Within r2SCAN+rVV10, MoF6 adsorbed on bare W(110) slab (in-plane cell area 1.13 nm²) is found to have a change in the cell's dipole moment on adsorption (positive if its positive end points outward) of -0.63 e Å, a change in work function on adsorption of 1.02 eV, a zero-point correction to the adsorption energy of -0.02 eV and a harmonic entropy of adsorption (250 °C, 1 bar) of -160 J/(mol K).
Within r2SCAN+rVV10, Hf(NO3)4 adsorbed on amorphous Al2O3 with 7.2 OH per nm² (1.11 nm² cell) (remark: includes a surface proton's move; one patch of a glass that a learned potential made; the slab has a lower form) is found to have a change in the cell's dipole moment on adsorption (positive if its positive end points outward) of -0.63 e Å, a zero-point correction to the adsorption energy of 0.12 eV and a harmonic entropy of adsorption (250 °C, 1 bar) of -231 J/(mol K).
H2O adsorbed on a full inhibitor layer of (dimethylamino)trimethylsilane (bound by SiMe3(NMe2) + H* → SiC3H9* + C2H7N; 2.8 per nm²) on amorphous SiO2 with 4.1 OH/nm² (in-plane cell area 1.45 nm²) was studied in r2SCAN+rVV10 (remark: one patch of a glass that a learned potential made; the slab has a lower form), where its change in the cell's dipole moment on adsorption (positive if its positive end points outward) equals 0.06 e Å, its zero-point correction to the adsorption energy equals 0.08 eV and its harmonic entropy of adsorption (250 °C, 1 bar) equals -130 J/(mol K).
Acetic acid adsorbed on amorphous Si3N4 with surface densities of 4.3 NH2 and 4.3 NH per nm² (in-plane cell area 1.16 nm²) was studied in r2SCAN+rVV10 (remark: one patch of a glass that a learned potential made; the slab has a lower form), where its change in the cell's dipole moment on adsorption (positive if its positive end points outward) equals -0.24 e Å, its zero-point correction to the adsorption energy equals 0.05 eV and its harmonic entropy of adsorption (250 °C, 1 bar) equals -190 J/(mol K).
H2O adsorbed on a full inhibitor layer of acetylacetone (enol) (bound by Hacac + OH* → C5H7O2* + H2O; 3.3 per nm²) on amorphous HfO2 with 6.7 OH per nm² (1.19 nm² cell) was studied in r2SCAN+rVV10 (remark: one patch of a glass that a learned potential made), where its change in the cell's dipole moment on adsorption (positive if its positive end points outward) equals 0.03 e Å, its zero-point correction to the adsorption energy equals 0.10 eV and its harmonic entropy of adsorption (250 °C, 1 bar) equals -145 J/(mol K).
Within r2SCAN+rVV10, (tert-butyl)(dimethylamino)dimethylsilane adsorbed on clean (100) surface of TiN (in-plane cell area 1.16 nm²) is found to have a change in the cell's dipole moment on adsorption (positive if its positive end points outward) of 0.41 e Å, a change in work function on adsorption of -0.65 eV, a zero-point correction to the adsorption energy of 0.06 eV and a harmonic entropy of adsorption (250 °C, 1 bar) of -222 J/(mol K).
Phenylphosphonic acid adsorbed on bare Ru(0001) slab (in-plane cell area 1.01 nm²) was studied in r2SCAN+rVV10, where its change in the cell's dipole moment on adsorption (positive if its positive end points outward) equals 0.72 e Å, its change in work function on adsorption equals -1.32 eV, its zero-point correction to the adsorption energy equals -0.11 eV and its harmonic entropy of adsorption (250 °C, 1 bar) equals -219 J/(mol K).
Within r2SCAN+rVV10, H2 adsorbed on bare Cu(111) (0.88 nm² cell) is found to have a change in the cell's dipole moment on adsorption (positive if its positive end points outward) of 0.03 e Å, a change in work function on adsorption of -0.04 eV, a zero-point correction to the adsorption energy of 0.02 eV and a harmonic entropy of adsorption (250 °C, 1 bar) of -46 J/(mol K).